Calculated properties

the reaction CH2CHC* → CHCHC* + H* on Rh(211) was studied in r2SCAN+rVV10//rev-vdW-DF2 (remark: the same calculation in rev-vdW-DF2 missed its lab check; the slab's lower magnetic state isn't used), where its transition-state energy relative to the adsorbed reactant equals 0.30 eV.

Within optB88-vdW//rev-vdW-DF2, the reaction CF3C(O)2CHC(CF3)O* → hfac* + O* on Ir(111) (hfac: hexafluoroacetylacetonate) (remark: the same calculation in rev-vdW-DF2 missed its lab check) is found to have a transition-state energy relative to the adsorbed reactant of 0.72 eV.

Within r2SCAN+rVV10//rev-vdW-DF2, the reaction Ru(C2H5)Cp(CO)2* → Ru(cyclo[CCHCHCHCH])(C2H5)(CO)2* + H* on Ru(0001) (remark: the same calculation in rev-vdW-DF2 missed its lab check) is found to have a transition-state energy relative to the adsorbed reactant of 0.15 eV and an apparent activation barrier, referenced to the gas-phase reactant of -3.17 eV.

the reaction Mo(NH3)F6* → Mo(NH2)F6* + H* on Mo/N-terminated β-Mo2N(001) was studied in optB88-vdW//rev-vdW-DF2 (remark: the same calculation in rev-vdW-DF2 missed its lab check; the barrier may be too low, as DFT didn't follow the whole path), where its transition-state energy relative to the adsorbed reactant equals 1.79 eV.

SiI3OH* → SiI3* + OH* on Si-terminated tetragonal MoSi2(112) was studied in r2SCAN+rVV10//rev-vdW-DF2 (remark: the same calculation in rev-vdW-DF2 missed its lab check; only an estimate, as no saddle converged; further bonds break past the saddle), where its transition-state energy relative to the adsorbed reactant equals 0.36 eV and its apparent activation barrier, referenced to the gas-phase reactant equals -0.53 eV.

Within r2SCAN+rVV10//rev-vdW-DF2, the reaction CH2CHCH2* → CH2CHCH* + H* on Mo(110) (remark: the same calculation in rev-vdW-DF2 missed its lab check) is found to have a transition-state energy relative to the adsorbed reactant of 0.58 eV.

NH* → H* + N* on W(110) was studied in r2SCAN+rVV10//rev-vdW-DF2 (remark: the same calculation in rev-vdW-DF2 missed its lab check), where its transition-state energy relative to the adsorbed reactant equals 1.28 eV.

the reaction SiClF3* → SiClF2* + F* on Si-terminated NiSi2(111) was studied in RPBE//rev-vdW-DF2 (remark: the reactant is unbound in this method, so this means little), where its transition-state energy relative to the adsorbed reactant equals 1.25 eV.

Within optB88-vdW//rev-vdW-DF2, splitting of chemisorbed AlH2Cl into adsorbed AlHCl and a hydrogen adatom on Al-terminated RuAl(100) (remark: the same calculation in rev-vdW-DF2 missed its lab check) is found to have a transition-state energy relative to the adsorbed reactant of 0.94 eV and an apparent activation barrier, referenced to the gas-phase reactant of -1.47 eV.

Within r2SCAN+rVV10//rev-vdW-DF2, CH3OH* → CH3* + OH* on the Si-terminated C49-TiSi2(021) surface (a < c < b) (remark: the same calculation in rev-vdW-DF2 missed its lab check; a structure isn't fully relaxed; a lower path, on which other bonds change too, may exist) is found to have a transition-state energy relative to the adsorbed reactant of 0.54 eV and an apparent activation barrier, referenced to the gas-phase reactant of -0.03 eV.

surface decomposition of WOF* to WO* + F* on the Si termination of tetragonal-phase WSi2(112) was studied in r2SCAN+rVV10//rev-vdW-DF2 (remark: the same calculation in rev-vdW-DF2 missed its lab check), where its transition-state energy relative to the adsorbed reactant equals 0.94 eV.

CH2NCH* dissociation to CH2NC* + H* on the NiSi(111) surface exposing both Ni and Si was studied in RPBE//rev-vdW-DF2, where its transition-state energy relative to the adsorbed reactant equals 1.16 eV.

Within optB88-vdW//rev-vdW-DF2, the reaction Mo(CH3C(CH2)(CH3)N)((CH3)3CN)(N(CH3)2)2* → Mo((CH3)3CN)(N(CH3)2)2* + CH3C(CH2)(CH3)N* on Si-terminated Mo3Si(110) (remark: the same calculation in rev-vdW-DF2 missed its lab check) is found to have a transition-state energy relative to the adsorbed reactant of 1.32 eV.

CHNH* dissociation to HCN* + H* on the CoSi(100) surface exposing both Co and Si was studied in optB88-vdW//rev-vdW-DF2 (remark: the same calculation in rev-vdW-DF2 missed its lab check), where its transition-state energy relative to the adsorbed reactant equals 1.58 eV.

Within rev-vdW-DF2, the reaction CHCNCH* → CHCNC* + H* on Al/Ir-terminated IrAl(110) (remark: this method missed its lab check) is found to have a transition-state energy relative to the adsorbed reactant of 1.26 eV.

the reaction Ti(CH3CH(CH3)O)4(NH2)* → Ti(CH3CH(CH3)O)4(NH)* + H* on N/Ti-terminated TiN(100) was studied in rev-vdW-DF2 (remark: this method missed its lab check), where its transition-state energy relative to the adsorbed reactant equals 1.37 eV.